Computed values

| formula | symmetry | method | effective mass of electrons [m₀] |
|---|---|---|---|
| Li2RuH6 | Immm | r2SCAN | 0.34 |
| monoclinic MnGeO2 | P21 | r2SCAN+U+rVV10 | 0.76 |
| Bi2BrF5 | Immm | r2SCAN | 0.47 |
| Rb2BeTiSe4 | Fddd | r2SCAN+rVV10 | 1.70 |
| monoclinic CsCu2Sc3Te6 | C2/m | r2SCAN+rVV10 | 0.64 |
| UO2(SeO4) | P21/c | r2SCAN | 43.00 |
| dry ice (carbon dioxide) | - | r2SCAN+rVV10 | 0.71 |
| CaWSbO6 | C2/c | r2SCAN+U | 3.20 |